{"compound": "Al₇Pd₂Zr₃", "space_group": "R3̄m, no. 166", "method": "r²SCAN", "Vzz(Pd) [×10²¹ V/m²]": 1.29, "EFG asymmetry parameter η at the Pd site": 0.00, "modulus of the palladium nuclear quadrupole coupling e²Qq/h [MHz]": 20.6, "highest NQR transition frequency for Pd [MHz]": 6.18}
{"compound": "Sr4NiO6", "space_group": "R-3c", "method": "r²SCAN+U", "Vzz(Ni) [×10²¹ V/m²]": -0.029, "EFG asymmetry parameter η at the Ni site": 0.00, "modulus of the nickel nuclear quadrupole coupling e²Qq/h [MHz]": 0.114, "highest NQR transition frequency for Ni [MHz]": 0.057, "Vzz(O) [×10²¹ V/m²]": 12.9, "EFG asymmetry parameter η at the O site": 0.15}
{"compound": "O₇P₂Ti", "space_group": "P2₁/c, no. 14", "method": "r²SCAN", "Vzz(Ti) [×10²¹ V/m²]": 1.11, "EFG asymmetry parameter η at the Ti site": 0.23, "modulus of the titanium nuclear quadrupole coupling e²Qq/h [MHz]": 6.62, "highest NQR transition frequency for Ti [MHz]": 1.41}
{"compound": "GaGe₂Sr", "space_group": "P3̄m1, no. 164", "method": "r²SCAN", "Vzz(Sr) [×10²¹ V/m²]": 1.20, "EFG asymmetry parameter η at the Sr site": 0.00, "modulus of the strontium nuclear quadrupole coupling e²Qq/h [MHz]": 8.88, "highest NQR transition frequency for Sr [MHz]": 1.48, "Vzz(Ga) [×10²¹ V/m²]": 3.33, "EFG asymmetry parameter η at the Ga site": 0.00}
{"compound": "AgAu₃Pd₂", "space_group": "P4/mmm, no. 123", "method": "r²SCAN", "Vzz(Pd) [×10²¹ V/m²]": -0.65, "EFG asymmetry parameter η at the Pd site": 0.00, "modulus of the palladium nuclear quadrupole coupling e²Qq/h [MHz]": 10.3, "highest NQR transition frequency for Pd [MHz]": 3.10, "Vzz(Ag) [×10²¹ V/m²]": -2.52, "EFG asymmetry parameter η at the Ag site": 0.00}
{"compound": "MnNbZr", "space_group": "I4mm, no. 107", "method": "r²SCAN", "Vzz(Zr) [×10²¹ V/m²]": -6.26, "EFG asymmetry parameter η at the Zr site": 0.00, "modulus of the zirconium nuclear quadrupole coupling e²Qq/h [MHz]": 26.6, "highest NQR transition frequency for Zr [MHz]": 7.99, "Vzz(Nb) [×10²¹ V/m²]": 5.93, "EFG asymmetry parameter η at the Nb site": 0.00}
{"compound": "RuV₂W", "space_group": "P4/mmm, no. 123", "method": "r²SCAN", "Vzz(V) [×10²¹ V/m²]": 0.01, "Vzz(W) [×10²¹ V/m²]": 13.3, "EFG asymmetry parameter η at the W site": 0.00, "Vzz(Ru) [×10²¹ V/m²]": -4.43, "EFG asymmetry parameter η at the Ru site": 0.00, "modulus of the ruthenium nuclear quadrupole coupling e²Qq/h [MHz]": 49.3}
{"compound": "AlScTiZn", "space_group": "I4̄m2, no. 119", "method": "r²SCAN", "Vzz(Al) [×10²¹ V/m²]": -2.18, "EFG asymmetry parameter η at the Al site": 0.05, "modulus of the aluminum nuclear quadrupole coupling e²Qq/h [MHz]": 7.74, "highest NQR transition frequency for Al [MHz]": 2.32}
{"compound": "LiNb₂O₅", "space_group": "Cmcm, no. 63", "method": "r²SCAN", "Vzz(Li) [×10²¹ V/m²]": 0.09, "EFG asymmetry parameter η at the Li site": 0.29, "modulus of the lithium nuclear quadrupole coupling e²Qq/h [MHz]": 0.089, "highest NQR transition frequency for Li [MHz]": 0.045, "Vzz(Nb) [×10²¹ V/m²]": 5.07, "EFG asymmetry parameter η at the Nb site": 0.79}
{"compound": "Fe₂IrRh₅", "space_group": "I4/mmm, no. 139", "method": "r²SCAN", "Vzz(Fe) [×10²¹ V/m²]": -1.47, "EFG asymmetry parameter η at the Fe site": 0.65}
{"compound": "As₃PTe₃Y₈", "space_group": "R3̄m, no. 166", "method": "r²SCAN+rVV10", "Vzz(As) [×10²¹ V/m²]": 1.46, "EFG asymmetry parameter η at the As site": 0.41, "modulus of the arsenic nuclear quadrupole coupling e²Qq/h [MHz]": 11.0, "highest NQR transition frequency for As [MHz]": 5.65, "Vzz(P) [×10²¹ V/m²]": 0.19, "EFG asymmetry parameter η at the P site": 0.00}
{"compound": "NbCr4Al", "space_group": "F-43m", "method": "r²SCAN", "Vzz(Nb) [×10²¹ V/m²]": 0.00, "Vzz(Cr) [×10²¹ V/m²]": -3.11, "EFG asymmetry parameter η at the Cr site": 0.00, "modulus of the chromium nuclear quadrupole coupling e²Qq/h [MHz]": 11.3, "highest NQR transition frequency for Cr [MHz]": 5.63, "Vzz(Al) [×10²¹ V/m²]": 0.00}
{"compound": "CsI₆In₂Sc", "space_group": "R3, no. 146", "method": "r²SCAN+rVV10", "Vzz(Cs) [×10²¹ V/m²]": 0.79, "EFG asymmetry parameter η at the Cs site": 0.00, "modulus of the cesium nuclear quadrupole coupling e²Qq/h [MHz]": 0.066, "highest NQR transition frequency for Cs [MHz]": 0.014, "Vzz(Sc) [×10²¹ V/m²]": -0.21, "EFG asymmetry parameter η at the Sc site": 0.00}
{"compound": "Br₈K₃PuRb₃", "space_group": "R3̄m, no. 166", "method": "r²SCAN+U", "Vzz(Rb) [×10²¹ V/m²]": -1.71, "EFG asymmetry parameter η at the Rb site": 0.70, "modulus of the rubidium nuclear quadrupole coupling e²Qq/h [MHz]": 5.53, "highest NQR transition frequency for Rb [MHz]": 2.98, "Vzz(K) [×10²¹ V/m²]": 0.59, "EFG asymmetry parameter η at the K site": 0.53}
{"compound": "FO₁₀Si₃Y₃", "space_group": "P2₁/c, no. 14", "method": "r²SCAN", "Vzz(F) [×10²¹ V/m²]": -2.76, "EFG asymmetry parameter η at the F site": 0.15}
{"compound": "CuGaI3Cl", "space_group": "P1", "method": "r²SCAN+rVV10", "Vzz(Cu) [×10²¹ V/m²]": -0.73, "EFG asymmetry parameter η at the Cu site": 0.43, "modulus of the copper nuclear quadrupole coupling e²Qq/h [MHz]": 3.88, "highest NQR transition frequency for Cu [MHz]": 2.00, "Vzz(Ga) [×10²¹ V/m²]": -0.38, "EFG asymmetry parameter η at the Ga site": 0.80}
{"compound": "YRuPdSi2", "space_group": "I-4m2", "method": "r²SCAN", "Vzz(Y) [×10²¹ V/m²]": -2.98, "EFG asymmetry parameter η at the Y site": 0.00, "Vzz(Ru) [×10²¹ V/m²]": -3.55, "EFG asymmetry parameter η at the Ru site": 0.00, "modulus of the ruthenium nuclear quadrupole coupling e²Qq/h [MHz]": 39.5, "highest NQR transition frequency for Ru [MHz]": 11.8}
{"compound": "Co₂NiW", "space_group": "P4/mmm, no. 123", "method": "r²SCAN", "Vzz(Ni) [×10²¹ V/m²]": -0.38, "EFG asymmetry parameter η at the Ni site": 0.00, "modulus of the nickel nuclear quadrupole coupling e²Qq/h [MHz]": 1.48, "highest NQR transition frequency for Ni [MHz]": 0.740}
{"compound": "AgNbO₃", "space_group": "Pm3̄m, no. 221", "method": "r²SCAN", "Vzz(Ag) [×10²¹ V/m²]": 0.00, "Vzz(Nb) [×10²¹ V/m²]": 0.00, "Vzz(O) [×10²¹ V/m²]": 0.34, "EFG asymmetry parameter η at the O site": 0.00, "modulus of the oxygen nuclear quadrupole coupling e²Qq/h [MHz]": 0.212, "highest NQR transition frequency for O [MHz]": 0.064}
{"compound": "Ni3InAs", "space_group": "Pmmn", "method": "r²SCAN", "Vzz(In) [×10²¹ V/m²]": -13.3, "EFG asymmetry parameter η at the In site": 0.47, "modulus of the indium nuclear quadrupole coupling e²Qq/h [MHz]": 247, "highest NQR transition frequency for In [MHz]": 40.5, "Vzz(As) [×10²¹ V/m²]": -9.16, "EFG asymmetry parameter η at the As site": 0.60}
{"compound": "CCu₂Y₆", "space_group": "P2₁/c, no. 14", "method": "r²SCAN", "Vzz(Cu) [×10²¹ V/m²]": 2.08, "EFG asymmetry parameter η at the Cu site": 0.42, "modulus of the copper nuclear quadrupole coupling e²Qq/h [MHz]": 11.1, "highest NQR transition frequency for Cu [MHz]": 5.69, "Vzz(C) [×10²¹ V/m²]": 0.18, "EFG asymmetry parameter η at the C site": 0.35}
{"compound": "Ca2Zn15In2", "space_group": "R-3m", "method": "r²SCAN", "Vzz(Ca) [×10²¹ V/m²]": 0.21, "EFG asymmetry parameter η at the Ca site": 0.00, "modulus of the calcium nuclear quadrupole coupling e²Qq/h [MHz]": 0.211, "highest NQR transition frequency for Ca [MHz]": 0.045, "Vzz(In) [×10²¹ V/m²]": -7.56, "EFG asymmetry parameter η at the In site": 0.00}
{"compound": "Cl₅Pb₂Tl", "space_group": "P2₁/c, no. 14", "method": "r²SCAN+rVV10", "Vzz(Tl) [×10²¹ V/m²]": 5.36, "EFG asymmetry parameter η at the Tl site": 0.58}
{"compound": "Fe₄RhTi", "space_group": "F4̄3m, no. 216", "method": "r²SCAN", "Vzz(Ti) [×10²¹ V/m²]": 0.00, "Vzz(Fe) [×10²¹ V/m²]": -6.06, "EFG asymmetry parameter η at the Fe site": 0.00, "Vzz(Rh) [×10²¹ V/m²]": 0.00}